1. Pt2Pd8Bi (space group C2/m, #12), (100) face, 6.9 Å film: DFT-r2SCAN average nearest-neighbor distance ⟨dNN⟩ 2.687 Å, height difference between the highest and lowest nuclei in the film 5.853 Å, shortest interatomic distance 2.650 Å
2. LiCdPSe4 (space group I-4): DFT-r2SCAN lattice parameter a 6.272 Å, c-axis lattice parameter 9.686 Å
3. HfAuAl (space group F-43m, #216), Al_Au^{0} center, 48-atom cell: r²SCAN+D3(BJ)-ATM (remark: doubtful: the moment doesn't fit the electron count, so bands are partly filled on this k-mesh) calculated largest spacing between adjacent energy levels near the Fermi level 0.486 eV, calculated gap between the highest occupied and lowest unoccupied levels 0.000 eV
4. Ag3Pd3InSb (space group Imm2, #44): DFT-PBEsol (remark: doubtful: the cell and its end members may not have kept one structure) energy of mixing ΔE_mix (reference states: Ag6InSb and Pd6InSb, both in space group I4/mmm) -62.02 meV/atom